| Crystal | Space group | Functional | Vibrational free energy at 50 K [meV/atom] | Vibrational free energy at 100 K [meV/atom] | Vibrational free energy at 200 K [meV/atom] | Vibrational free energy at 298 K [meV/atom] | Vibrational free energy at 600 K [meV/atom] | Vibrational free energy at 1000 K [meV/atom] |
|---|---|---|---|---|---|---|---|---|
| monoclinic AuF | P2₁/m | r²SCAN+rVV10 | 37 | 33 | 14 | -14 | -143 | -373 |